Calculated properties

| Formula | Space group | System | Functional | Remark | Result |
|---|---|---|---|---|---|
| diamond cubic Si | Fd-3m | Bi on Si's site next to interstitial C, net spin 1 μB at charge 0 and 0 μB at charge -1 | r2SCAN | this method missed its lab check | acceptor ionization energy (0/−) 0.55 eV; (0/−) defect level below the bottom of the conduction band 0.22 eV |
| α-quartz SiO2 | - | defect pair of Ga replacing Si and Mg replacing Si (Ga_Si–Mg_Si), minimum-energy configuration at every charge state | HSE06 | the pair may not be bound; the supercell may bias an open shell's anisotropy; not checked against measurements | lowest eigenvalue of the elastic dipole tensor in charge state -2, with the Fermi level at the VBM (positive for lattice expansion) 1.2 eV; intermediate principal value of the force dipole tensor (elastic dipole, positive for dilation of the crystal) in the -2 charge state, EF at the valence band top 3.6 eV; P1 in the -2 charge state for EF = Ev (elastic dipole principal values ordered P1 ≥ P2 ≥ P3, positive for dilatation of the crystal) 9.5 eV |
| amorphous Ga-Zn oxide (Ga:Zn = 5:1) | - | O atom (bonded to 3 Ga; 2.52 Å from the defect) at an O vacancy with two H 2.7 and 4.2 Å away (charge +2; as one H on metal and a hydroxyl; the missing O was bonded to 3 Ga; the metals nearest to the vacant site are Ga at 2.0 Å, Ga at 2.1 Å, Ga at 2.4 Å, Ga at 2.8 Å and Ga at 3.4 Å) | r2SCAN | such values missed their lab check; a learned potential made the glass | ¹⁷O quadrupole coupling constant (C_Q) 3.80 MHz; EFG asymmetry parameter η 0.44 |
| gaseous MoOF3 | - | name: trifluorooxomolybdenum | binary-encounter-Bethe (BEB) theory on G0W0 levels//ωB97X-D3(BJ) | not checked against measurements | electron-impact total ionization cross section (TICS) at 10 eV 0.00689 Å²; electron-impact total ionization cross section (TICS) at 12 eV 0.0829 Å²; electron-impact total ionization cross section (TICS) at 15 eV 0.265 Å²; electron-impact total ionization cross section (TICS) at 20 eV 1.70 Å²; electron-impact total ionization cross section (TICS) at 30 eV 4.44 Å²; electron-impact total ionization cross section (TICS) at 50 eV 7.30 Å² |